GGA-PBEsol run on ZrTiSnSe6, neutral Se vacancy (next to 2 Sn and 1 Ti) in a sheet, 27-atom cell finished: work function = 5.35 eV
r²SCAN run on cobalt palladium silicide (CoPdSi2) (#4), (001) face, 9.2 Å thick layer finished: work function = 4.80 eV
LDA run on L12 TiNi3(111) surface (#221), 4.1 Å thick layer finished: work function = 5.05 eV
r²SCAN run on copper tin oxide (CuSnO2) (#99), 2D form, 3 ML (remark: doubtful) finished: work function = 5.08 eV
LDA run on HfPtS2Te2 (Pm), sheet, 2 layers (remark: doubtful) finished: work function = 4.75 eV
GGA-PBEsol run on intermetallic TiMo(010) surface (#65), 18.4 Å thick layer finished: work function = 4.76 eV
LDA run on aluminum arsenide (AlAs), (110)-oriented film, thickness of about 12 Å, with substitution of the outermost As by N (remark: doubtful) finished: work function = 4.92 eV
GGA-PBEsol run on iridium platinum silicide (IrPtSi2) (#11), (001) face, 6.0 Å thick layer finished: work function = 4.54 eV
GGA-PBE run on intermetallic TiW2(100) surface (#69), 4.7 Å thick layer (remark: doubtful) finished: work function = 3.60 eV
LDA run on GaS, Sb substituting for S in a sheet, 1 in 18 (remark: doubtful) finished: work function = 5.82 eV
LDA run on Zr6CN5(100) surface (#12), 9.7 Å thick layer finished: work function = 2.93 eV
r²SCAN run on TaNi3 (Pmmn), (100) surface, 8.5 Å film finished: work function = 4.86 eV
LDA run on intermetallic MgW(100) surface (#65), 11.8 Å thick layer finished: work function = 3.25 eV
rev-vdW-DF2 run on NbW2S5Se (#8), 2D form, 2 ML (remark: doubtful) finished: work function = 5.98 eV
GGA-PBE run on γ′-Ni3Ga(111) surface, 8.1 Å thick layer finished: work function = 4.86 eV
LDA run on Ge3C (P3m1), (11-20) surface, 7.1 Å film finished: work function = 4.57 eV